| Crystal | Theory | Remark | Result |
|---|---|---|---|
| the gas-phase reaction CuCp → Cu + Cp | r²SCAN-D4//PBE0-D3(BJ) | not checked against measurements | bond dissociation enthalpy at 298 K 219.8 kJ/mol |
| gas-phase reaction InMeCl2 → InCl2 + Me | ωB97M-V//PBE0-D3(BJ) | not checked against measurements | bond dissociation enthalpy at 298 K 266.8 kJ/mol; Gibbs energy of reaction at 298 K and 1 bar 221 kJ/mol; Gibbs energy of reaction at 500 K and 1 bar 189 kJ/mol; Gibbs energy of reaction at 700 K and 1 bar 156 kJ/mol |
| gas-phase reaction AlMe3(CO) → AlMe3 + CO | ωB97M(2)//PBE0-D3(BJ) | this method missed its lab check | bond dissociation enthalpy at 298 K 27.3 kJ/mol |
| the gas-phase reaction TiF(NMe2)3 → Ti(NMe2)3 + F | CCSD(T)//PBE0-D3(BJ) | - | bond dissociation enthalpy at 298 K 624.1 kJ/mol |
| gas-phase reaction NbCl4(OtBu) → NbCl4 + OtBu | CCSD(T)//PBE0-D3(BJ) | not checked against measurements | bond dissociation enthalpy at 298 K 346.1 kJ/mol |
| gas-phase reaction GaMe2(OiPr) → GaMe(OiPr) + Me | ωB97M(2)//PBE0-D3(BJ) | not checked against measurements | bond dissociation enthalpy at 298 K 319.4 kJ/mol |
| gas-phase reaction GaMe2(OCH2CF3) → GaMe2 + OCH2CF3 | ωB97M(2)//PBE0-D3(BJ) | not checked against measurements | bond dissociation enthalpy at 298 K 427.2 kJ/mol |
| gas-phase reaction InF3(PMe3) → InF3 + PMe3 | ωB97M(2)//PBE0-D3(BJ) | this method missed its lab check | bond dissociation enthalpy at 298 K 153.9 kJ/mol |